DFT-LDA run on cubic HfIrCu₄ (space group F4̄3m, no. 216), neutral Hᵢ center, vs. pure elements, 24 atoms/cell (remark: doubtful: it includes the strain energy of another functional's geometry) finished: defect formation energy = -0.52 eV
r²SCAN run on LaCuZnGa2 (space group I-4m2) finished: lattice parameter a = 4.296 Å, lattice parameter c = 10.26 Å
GGA-PBEsol run on rhombohedral Co₂Ni₂Cu₃ (space group R3̄m, no. 166), (101̄1)-oriented surface, t_film = 8.5 Å finished: surface energy = 2.35 J m⁻²
r²SCAN run on 3C-elemental silver, In_Ag center, 1 of 27 replaced finished: lattice parameter a = 4.118 Å, mean dopant–neighbour distance over the 12 closest atoms = 2.930 Å, relative change in volume per atom = 1.073 %
GGA-PBEsol run on orthorhombic VNiSi (space group Pnma, no. 62), (1 0 0)-oriented surface, t_film = 8.9 Å (remark: doubtful: the cells may be in different spin or electronic states, so their differences needn't come from the stated change) finished: surface energy = 3.24 J m⁻²
MACE-MPA-0 (machine-learned potential) run on hexagonal Ta₄InC₂As (space group P6̄m2, no. 187), neutral V_As center, vs. pure elements, 32 atoms/cell finished: defect formation energy = 1.68 eV
r²SCAN run on PtCu3 (space group Pm-3m) finished: lattice parameter a = 3.687 Å [experimental value: a = 3.68 Å (cP4)]
DFT-LDA run on tetragonal PuCu₂Si₂ (space group I4/mmm, no. 139), (1 0 0)-oriented surface, t_film = 3.9 Å (remark: not the ground state) finished: near-Fermi-level density of states (DOS, window half-width ≈ 0.2 eV) = 2.213 states/eV per atom, spin polarization near the Fermi level = 80.06 %, largest on-site spin moment = 4.972 μ_B
HSE12s run on rhombohedral Mg₃Zn₄S₂Se₅ (space group R3m, no. 160), neutral V_Zn center (site 3 of 4), cell size N_atoms = 42 (remark: doubtful: the moment doesn't fit the electron count, so bands are partly filled on this k-mesh) finished: calculated width of the largest electronic gap close to E_F = 2.240 eV, calculated electronic gap between occupied and empty levels = 0.000 eV, total spin magnetic moment of the cell = 1 μ_B, largest on-site spin moment = 0.427 μ_B
r²SCAN run on orthorhombic Rb₂Cu₂HfTe₄ (space group C222, no. 21) finished: lattice parameter a = 6.208 Å, b lattice parameter = 14.95 Å, lattice parameter c = 6.208 Å, calculated density = 5.688 g/cm3, average nearest-neighbor distance ⟨d_NN⟩ = 2.921 Å, mean nearest-neighbour (NN) distance of copper for a coordination number of 4 = 2.666 Å
HSE run on In3Ga3Al2P8 (space group Pmm2), neutral Al-on-In antisite (site 2 of 2), 64-atom cell finished: calculated width of the largest electronic gap close to E_F = 2.226 eV, calculated electronic gap between occupied and empty levels = 2.226 eV
r2SCAN+D3(BJ)-ATM run on tetragonal YZnRhGe₂ (space group I4̄m2, no. 119) finished: near-Fermi-level density of states (DOS, window half-width ≈ 0.4 eV) = 0.389 states/eV per atom
PET-OMat-S (machine-learned potential) run on monoclinic CaPb₄Te₂Se₃ (space group Cm, no. 8) finished: E_form = -0.76 eV atom⁻¹
OFR2 run on trigonal Nb₆CrGa₂ (space group P31m, no. 157) finished: near-Fermi-level density of states (DOS, window half-width ≈ 0.4 eV) = 0.829 states/eV per atom
HISS run on tetragonal Y₂PdAg (space group P4/mmm, no. 123), (1 1 0)-oriented surface, t_film = 9.9 Å (remark: doubtful) finished: near-Fermi-level density of states (DOS, window half-width ≈ 0.2 eV) = 0.526 states/eV per atom
GGA-PBEsol run on orthorhombic W₂Ru₅Co (space group Amm2, no. 38) finished: near-Fermi-level density of states (DOS, window half-width ≈ 0.4 eV) = 0.918 states/eV per atom
vdW-DF3-opt1 run on cubic Hf₂MoPt (space group Fm3̄m, no. 225) finished: near-Fermi-level density of states (DOS, window half-width ≈ 0.4 eV) = 0.423 states/eV per atom
r²SCAN run on HfMn4As2 (space group P42/mnm), (100) surface, 10.4 Å film finished: total magnetic moment per atom = 1.51 μB/atom
r²SCAN run on rhombohedral BFO, Zn_Bi center, 1 of 6 replaced finished: total spin magnetic moment of the cell = 1 μ_B, largest on-site spin moment = 3.921 μ_B
HSE run on monoclinic FeCo₆Ga₃ (space group P2₁/m, no. 11) finished: near-Fermi-level density of states (DOS, window half-width ≈ 0.4 eV) = 0.300 states/eV per atom, spin polarization near the Fermi level = -19.92 %, largest on-site spin moment = 3.275 μ_B
HSE run on orthorhombic Rb₂PdF₃Br (space group Amm2, no. 38), (1 1 0)-oriented surface, t_film = 5.4 Å (remark: doubtful: the cells may differ in a second way, such as a distortion that only some of them made, so their differences needn't come from the stated change) finished: calculated lowest direct band-gap energy E_dir = 3.370 eV
DFT-LDA run on PtCu5 (space group Cm) finished: near-Fermi-level density of states (DOS, window half-width ≈ 0.4 eV) = 0.369 states/eV per atom
HSE run on rhombohedral Zn₂In₂O₅ (space group R3m, no. 160) finished: E_form = -1.51 eV atom⁻¹
TASK run on Mg2C (space group Fm-3m), (110) surface, 15.3 Å film finished: E_vac − E_CBM = 2.43 eV
HSE03 run on Mg5AgZn2 (space group I4/mcm) finished: near-Fermi-level density of states (DOS, window half-width ≈ 0.4 eV) = 0.279 states/eV per atom
GGA-PBEsol run on SrPdSb, film, in (112̄0) orientation,, film thickness ~9 Å, plane indexed on the ordered lattice, Bi replacing the outermost Sb atoms finished: E_vac − E_F = 3.87 eV
r2SCAN+D3(BJ) run on tetragonal CsRbOsO₄ (space group I4̄, no. 82), Ba_Rb center, 1 of 4 replaced finished: total spin magnetic moment of the cell = 1 μ_B, largest on-site spin moment = 0.111 μ_B
PET-OMat-S (machine-learned potential) run on tetragonal Ti₂TaSn (space group P4/mmm, no. 123), (1 1 0)-oriented surface, t_film = 9.6 Å finished: surface energy = 1.58 J m⁻²
GGA-PBEsol run on trigonal Mg₆Ir₂Ag (space group P3̄m1, no. 164), Al_Mg center (next to 4 Ir and 10 Mg), 1 of 24 replaced finished: near-Fermi-level density of states (DOS, window half-width ≈ 0.4 eV) = 0.401 states/eV per atom
DD-r2SCANH run on CsAlH2 (space group Cmcm) finished: calculated width of the largest electronic gap close to E_F = 1.968 eV, calculated electronic gap between occupied and empty levels = 1.968 eV
r²SCAN run on trigonal Ta₃W₄Mo₂ (space group P3̄m1, no. 164), neutral Ta_W center (next to 3 Mo, 4 Ta and 1 W), vs. pure elements, 36 atoms/cell finished: defect formation energy = 0.02 eV
r²SCAN run on NaLi2MoO3F3 (space group R3) (remark: doubtful) finished: electron effective mass = 5.64 m0